{"formula": "DyPdSb", "sg": "P6₃mc", "xc": "DFT (r2SCAN)", "remark": "metallic, and in good metals electrons carry most of the heat", "bulk over shear modulus": 2.09, "longitudinal sound speed [km/s]": 4.00, "transverse sound speed [km/s]": 2.16, "mean sound speed [km/s]": 2.41, "Debye temperature [K]": 255, "minimum lattice thermal conductivity [W/(m K)]": 0.58}
{"formula": "MnTiTe₄", "sg": "P3̄m1", "xc": "r2SCAN+rVV10", "remark": "metallic, and in good metals electrons carry most of the heat", "bulk over shear modulus": 1.99, "longitudinal sound speed [km/s]": 2.86, "transverse sound speed [km/s]": 1.57, "mean sound speed [km/s]": 1.75, "Debye temperature [K]": 173, "minimum lattice thermal conductivity [W/(m K)]": 0.37}
{"formula": "Y₃Mg₂Ga", "sg": "P3̄m1", "xc": "DFT (r2SCAN)", "remark": "metallic, and in good metals electrons carry most of the heat", "bulk over shear modulus": 1.54, "longitudinal sound speed [km/s]": 4.82, "transverse sound speed [km/s]": 2.84, "mean sound speed [km/s]": 3.15, "Debye temperature [K]": 318, "minimum lattice thermal conductivity [W/(m K)]": 0.67}
{"formula": "C₁₂H₂₂Si₂", "sg": "P2₁/c", "xc": "r2SCAN+rVV10", "bulk over shear modulus": 1.75, "longitudinal sound speed [km/s]": 3.82, "transverse sound speed [km/s]": 2.18, "mean sound speed [km/s]": 2.42, "Debye temperature [K]": 342, "minimum lattice thermal conductivity [W/(m K)]": 1.0}